When a surface Ge atom (bonded to 3 Ge, and to C of the adsorbate; 0.4 Å below the adsorbate-free surface's top heavy atom) beside reacted GaMe3 (split into C2H6Ga (on Ge) and CH3 (on Ge)) on clean Ge(100)-p(2×2) surface with asymmetric dimers (coverage 0.78 × 10¹⁴ cm⁻²) is calculated with PBEsol ΔSCF on r²SCAN+rVV10 geometries (remark: its lab check passed, but had no case like this; a 3p hole stands in for the 3d one; other products may be lower), the Ge 3d5/2 XPS binding energy referred to the vacuum level of the surface before adsorption and calibrated to a single measured peak is 33.78 eV and the germanium 3d5/2 core-electron binding energy shift (ΔCEBE) from the same level in the substrate is -0.04 eV.